NbTcBe4 [#186] | DFT-r2SCAN | bulk modulus B: 196 GPa
YPd5Hg2 [#139] | DFT-r2SCAN | median-to-maximum ratio of the plasma frequencies along the three principal axes: 0.84 | solar absorptivity of a planar surface: 43 % | luminous transmittance in daylight (10 nm film): 23 % | negative of the ratio of the real to the imaginary part of the permittivity at 633 nm: 0.00 | reflectance at 633 nm: 52 % | polarization contrast in reflectance at 633 nm: 6 points
TiTaSe [#129] | r²SCAN+rVV10 | average volume per atom: 18.5 Å^3/atom
TcCoSi4 [#140], (110) slab, non-spin-polarized | DFT-r2SCAN | work function Φ: 4.87 eV
Ba3In [#62] | DFT-r2SCAN | root-mean-square band velocity at E_F: 1.53 10⁵ m/s | plasma frequency along the a axis: 0.56 eV | b-axis plasma frequency: 0.56 eV | plasma energy along the c direction: 0.71 eV
BaBS3 [#1] | G0W0@r²SCAN, before the exciton | computed fundamental gap from G0W0 without electron–hole interaction: 3.18 eV
BaNiN [Pnma] | DFT-r2SCAN | net spin moment: 0.00 μB/atom
ordered ZnGe0.5Si0.5P2 [#82] | DFT-HSE06 | computed electronic band gap: 1.89 eV